r2SCAN meta-GGA predicts that the yttrium telluride Y2Te3 (space group Immm, orthorhombic) has a ρ of 5.83 g/cm³, a signed distance to the hull of all other phases (positive above) of 93 meV per atom, an atomization energy per atom of 4.61 eV/atom and a DOS at the Fermi level of 0.02 per eV per atom.
r2SCAN meta-GGA predicts that YPd3S4 (space group Pm-3n) has a G of 28 GPa and an elastic modulus of 79 GPa.